Li1 Ta2 [P2₁/m, no. 11] by r²SCAN => mean distance from the Li site to its 12 nearest neighbours 3.034 Å